DFT results

Task: estimate the transition-state theory on HSE06-D3(BJ)//r2SCAN+rVV10 result for the reaction RuCpEt(CO)2 → RuC9H10O2* (in which the surface's Si-N bond parts; RuCpEt(CO)2 = dicarbonyl(cyclopentadienyl)(ethyl)ruthenium) at a full inhibitor layer of acetylacetone (enol) (bound by Hacac + NH2* → C5H7O2* + NH3; 3.4 per nm²) on a-Si3N4 surface bearing 4.3 NH2 groups and 4.3 NH groups per nm² (1.16 nm² cell, gas at 10 Pa) (remark: not checked against measurements; from a constrained structure, not a true saddle; its edge-sharing tetrahedra may be unusually reactive; one patch of a glass that a learned potential made; the final products' energy is unknown; the slab has a lower form; with estimated vibrations).
Answer: log10 of net reaction events per site per second at 150 °C, disregarding competing reactions -63.0, log10 of net reaction events per site per second at 250 °C, disregarding competing reactions -51.5 and log10 of net reaction events per site per second at 350 °C, disregarding competing reactions -43.7

Task: estimate the transition-state theory on rev-vdW-DF2//r2SCAN+rVV10 result for butanal adsorbed on hydroxylated monoclinic ZrO2(-111), with 4.5 bridging OH per nm² (1.33 nm² cell, gas at 10 Pa) (remark: not checked against measurements; includes a rearrangement of the surface).
Answer: lg θeq for molecular adsorption at 250 °C, with no reactions considered -4.5

Task: estimate the scalar-relativistic PBE0 result for an isolated pair of neutral Al and As atoms (lowest electronic state found, classical scattering by the repulsive part of the potential, by centre-of-mass energy) (remark: not checked against measurements).
Answer: momentum-transfer cross section at 100 eV 3.16 Å², momentum-transfer cross section at 300 eV 1.83 Å², momentum-transfer cross section at 1000 eV 0.925 Å² and momentum-transfer cross section at 3000 eV 0.425 Å²

Task: estimate the HSE06-D3(BJ)//r2SCAN+rVV10 result for the reaction O-Zr(C5H5)(NMe2)2* + NH3 → O-Zr(C5H5)(NH2)(NMe2)* + HNMe2 (co-reactant's ligand exchange; following O-H* + ZrCp(NMe2)3 → O-Zr(C5H5)(NMe2)2* + HNMe2; the grafted Zr is bonded to one O of the surface) on α-cristobalite SiO2(101) with single silanols (one OH per surface Si) at 4.9 per nm² (1.63 nm² cell) (remark: not checked against measurements; other bonds change too).
Answer: energy of the separated products relative to the separated reactants 0.18 eV, pre-desorption reaction energy, from separated reactants to adsorbed products -0.35 eV and desorption energy of the gaseous product 0.53 eV

Q: What does LAK ΔSCF on r2SCAN geometries give for a Ti atom (bonded to 3 O at 2.02 to 2.33 Å and 3 N at 2.07 to 2.10 Å; in the electrode's outer plane) in a stack of monoclinic HfO2(001) between TiN(111) electrodes (remark: atoms' shifts narrowly missed their lab check; one small model of the interface)?
A: The Ti 2p3/2 core-level binding energy referenced to EF and calibrated against one experimental peak is 454.90 eV and the ΔEB(Ti 2p) relative to the mean line inside the electrode is -0.18 eV.

Task: estimate the r2SCAN + transition-state theory with a kT/h prefactor result for an O vacancy near the interface of amorphous HfO2 on amorphous InGaZn4O7 (1.0 Å into the amorphous HfO2 from interface 1, total charge +1, reaction: H in the O vacancy → the vacancy + H on a nearby anion) (remark: one path at one site in one model; not checked against measurements).
Answer: log₁₀ of the forward reaction rate (s⁻¹) including zero-point energy at 125 °C -2.3 and log₁₀ of the forward reaction rate (s⁻¹) including zero-point energy at 400 °C 4.2

Task: estimate the optB88-vdW//r2SCAN+rVV10 result for the reaction HfCp2Me2 → Hf(C5H5)2Me* + Me* (HfCp2Me2 = bis(cyclopentadienyl)dimethylhafnium) on TiN (100), bare (1.16 nm² cell) (remark: r2SCAN+rVV10 missed its lab check on barriers).
Answer: activation energy from the adsorbed state 1.07 eV and ETS relative to the separated reactants 0.08 eV

Task: estimate the RPBE//rev-vdW-DF2 result for BHOC(CH3)(CHC(CH3)(O))* → BH* + acac* on Ir(211) (acac: acetylacetonate).
Answer: reaction barrier measured from the adsorbed reactant 0.86 eV

Q: What does RPBE-D3//r2SCAN+rVV10 give for SiMe4 adsorbed on chlorinated monoclinic HfO2(-111), with 2.3 terminal Cl and 6.9 bridging Cl per nm² (coverage 0.76 per nm², intact) (remark: not checked against measurements)?
A: The adsorption energy, negative when adsorption is favourable is -0.38 eV.

Q: What does HSE give for B on Ge's site next to a vacancy of Si in zinc-blende SiGe (F-43m) (an ordered alloy, net spin 0 μB at charge +1 and 1 μB at charge 0) (remark: the carrier changes its orbital on the way; such barriers missed their lab check, and real ones can be far lower)?
A: The Marcus electron-capture barrier, q = +1 is 1.32 eV, the classical hole-capture energy barrier from the crossing of the configuration-coordinate curves, initial charge 0 is 0.00 eV and the Marcus barrier for hole capture in charge state 0 is 0.00 eV.

Task: estimate the rev-vdW-DF2//r2SCAN+rVV10 result for the etch step (*O)(*Si)(*SiH)SiH + H2O2(g) → (*O)(*SiH)SiH(OH) + *Si(OH) (H2O2 breaking the Si-Si back bond; O inserted in one of its back bonds) on (2×1)-reconstructed Si(100) carrying one H on every dimer atom (1.18 nm² cell) (remark: not checked against measurements).
Answer: ΔE_rxn (separated reactants → product) -4.72 eV

Q: What does r2SCAN ΔSCF on r2SCAN+rVV10 geometries give for a surface Ti atom (bonded to 8 Si, and to Cl and Mo of the adsorbate; 0.1 Å above the adsorbate-free surface's top heavy atom) beside reacted MoO2Cl2 (split into ClMoO2 (on Si and Ti) and Cl (on Ti)) on bare C54-TiSi2(001) (coverage 0.64 per nm²) (remark: its lab check passed, but had no case like this; the thin slab distorts; the surface is metastable, as it has a lower form; its calibration, in a metal, may not carry over; other products may be lower)?
A: The Ti 2p3/2 core-level binding energy relative to EF (calibrated against one experimental peak) is 453.99 eV.

Q: What does r²SCAN give for Ti at the Ir(111)/β-Si3N4(0001) coincidence interface (most stable site, one solute atom per 1.60 nm², matched at 25:3 surface cells, rotated by 30°, Si3N4 strained by 3.2% and 3.2%) (remark: an idealized interface, with no sites tried inside the Si3N4)?
A: The shortest Ti-N distance from the solute is 1.93 angstrom, the shortest Ti-Ir distance from the solute is 2.54 angstrom, the net atomic charge of the Ti solute (Bader) is 1.73 e, the on-site moment of the Ti solute by Hirshfeld population analysis is 0.00 Bohr magnetons and the V_Vor(Ti solute) is 14.2 Å³.

Q: What does DD-PBE0 on HSE06 geometries give for a complex of an Al vacancy defect and an interstitial H atom in α-Al2O3 (charge 0, spin 1, about C1 symmetry, nucleus: O with 4 Al at 1.87 to 2.01 Å, 2.5 Å from the atom with the most spin) (remark: the ground state is unsure)?
A: The a_iso(¹⁷O) is -8.72 MHz, the b(¹⁷O) in A∥ = a + 2b is -7.96 MHz and the Voronoi spin population of the atom is 0.087 electrons.

Task: estimate the HSE result for monoclinic (P21/c) Hf0.5Zr0.5O2 with Al on 12.5% of the cation sites and Ta on 12.5% of the cation sites (stress-free, one quasi-random Hf12Zr12Al4Ta4O64 cell) (remark: not checked against measurements).
Answer: mean high-frequency relative permittivity 4.36

Task: estimate the r2SCAN with semicore states result for an O atom (bonded to 2 In and 1 Ga at 1.82 to 2.13 Å) in low-density amorphous InGaZnO4 (5.24 g/cm³) (defect-free, quenched sample 7) (remark: such values missed their lab check; a learned potential made the glass).
Answer: electric quadrupole coupling constant C_Q of the O-17 nucleus 4.44 MHz

Q: What does harmonic transition-state theory on optB88-vdW//rev-vdW-DF2 give for *H2O → *OH + *H on CH2CHCH2*-precovered Mo(110), 2.7 CH2CHCH2* nm⁻² (1.12 nm² cell) (remark: the same calculation in rev-vdW-DF2 missed its lab check on clean surfaces' barriers; any barrier to entering the layer is left out)?
A: The log10 γ (reaction probability per gas-phase collision with the surface, no blocking by the layer, 300 °C) is -0.3.

Task: estimate the r2SCAN+rVV10 on rescaled rev-vdW-DF2 geometries result for one indium atom incorporated in delta-phase Ni2Si at the nickel lattice site 0.7 Å below the (100) surface terminated by nickel (axes b < a < c, In relaxes off the site) (remark: the same calculation in rev-vdW-DF2 missed its lab check on pure metals; the clean slab may be magnetic).
Answer: In-for-Ni substitutional energy with μ(In) = E(InH3, gas) − (3/2)E(H2, gas) and μ(Ni) = E(FM bulk Ni) per atom -2.05 eV

Task: estimate the rev-vdW-DF2 result for the surface reaction CH3CH2CHC_ads → CH3CHCHC_ads + H_ads on NiSi(111), Ni/Si termination (remark: not checked against measurements).
Answer: reaction energy with each species adsorbed separately 0.05 eV

Task: estimate the GGA-PBEsol result for lutetium-doped Al0.67Sc0.33N, hexagonal BN-like polymorph with planarity enforced, 12.5% cation-site doping (stress-free, one quasi-random Al26Sc16Lu6N48 cell) (remark: not checked against measurements).
Answer: energy above the wurtzite phase 40.0 meV per formula unit

Q: What does r2SCAN-D4//ωB97X-D3(BJ) give for the gas-phase dissociation Sb(vinyl)Cl2 → SbCl2 + C2H3 (remark: not checked against measurements)?
A: The ΔE_diss(0 K) is 2.59 eV.

Task: estimate the B2GP-PLYP-D3(BJ)//ωB97X-D3(BJ) result for gaseous RuEt(CO)2 (name: dicarbonyl(ethyl)ruthenium) (remark: not checked against measurements).
Answer: VIE 8.60 eV, adiabatic IP 7.01 eV, vertical electron affinity (VEA) 1.96 eV, adiabatic electron affinity EA_ad 2.15 eV and E(neutral) − E(anion) at the anion's equilibrium geometry 2.27 eV

Task: estimate the PBE0-D3(BJ) result for the gas-phase reaction CH3C(CH3)NC(CH3)O → CH3C(CH3)NH + CH2CO (remark: not checked against measurements).
Answer: molar reaction enthalpy at 298 K 131.2 kJ/mol and entropy of reaction at 298 K and 1 bar 153 J/(mol K)

Q: What does HSE06 on r2SCAN geometries give for amorphous Al2O3 with one added Bi atom (charge 0, mean over cells' lowest sites) (remark: not checked against measurements; a learned potential made the glass)?
A: The dissolution energy with respect to a free Bi atom is 1.53 eV.